Zr10AgAu (space group C2/m, #12) / PBEsol / mean distance between the zirconium site and the 14 closest atoms: 3.219 Å
ZrTiVSi6 (space group Cm) / PBEsol / mean distance between the zirconium site and the 14 closest atoms: 2.853 Å